Simulation summary

Formula	Space group	Case	Method	Remark	Result
monoclinic InNbP₂O₈	C2/m	pressurized to 6 GPa	HSE06+BSE	-	median energy of the optical transitions 5.835 eV
tetragonal yttrium orthoniobate	I4₁/a	ε_biax = +2% in the (001) plane, all other strains zero	mBJ	doubtful	hole mass (harmonic mean over directions) 2.546 m_e
ZnCdHg4S2Se4	Cm	+4.5% biaxial strain in the (100) plane	PET-MAD-S 1.6 (machine-learned potential)	-	energy relative to the unstrained cell 25.23 meV/atom; mean in-plane stress, positive in tension 3.250 GPa
rhombohedral cesium indium bismuth iodide (Cs₂InBiI₆)	R3	+0.75% [11̄00]/[0001] shear strain	SevenNet-0 (machine-learned potential)	doubtful: it relaxed to a cell whose proportions differ from the given one's by over 8%	energy relative to the unstrained cell 0.030 meV/atom; shear stress 0.031 GPa